Computed values

Compound, Symmetry, Theory, Remark, Result
ScTl3C3 (scandium thallium carbide), P6_3/mmc, SCAN+rVV10, -, electronic density of states near the Fermi level (within about 0.4 eV) 0.206 states/eV per atom
Rh-Ni compound Rh5Ni4, C2/m, PBEsol, doubtful, net spin moment 0.25 μB per atom